Within r²SCAN on HSE06 geometries, Al on Zr's site next to Ti on Hf's site in HfZrO4 [Pc] (polar orthorhombic phase, Hf and Zr in alternate (001) planes, charge 0, spin 1/2, about C1 symmetry, nucleus: O with 1 Al at 1.97 Å, 1 Hf at 2.31 Å and 1 Zr at 2.46 Å, with the most spin) (remark: a lower, rearranged state exists) is found to have a quadrupole coupling eQVzz/h of ¹⁷O of -12.2 MHz and a net spin on the atom (in its Voronoi cell) of 0.767 electrons. Mo$_{Zr}$ in baddeleyite (zirconium(IV) oxide) (charge -1, spin 3/2, about C1 symmetry, nucleus: O with 2 Zr at 2.04 to 2.08 Å and 1 Mo at 2.06 Å, 2.06 Å from the atom with the most spin) was studied in PBEsol on HSE06 geometries (remark: the sign means little, as η is near 1), where its quadrupole coupling eQVzz/h of ¹⁷O equals -1.48 MHz. Li$_{i}$-Sc$_{Hf}$ in monoclinic hafnium(IV) oxide (charge +1, spin 1/2, about C1 symmetry, nucleus: O with 1 Li at 2.14 Å, 1 Sc at 2.19 Å and 2 Hf at 2.21 to 2.27 Å, with the most spin) was studied in r²SCAN on HSE06 geometries, where its quadrupole coupling eQVzz/h of ¹⁷O equals -11.2 MHz and its net spin on the atom (in its Voronoi cell) equals 0.658 electrons.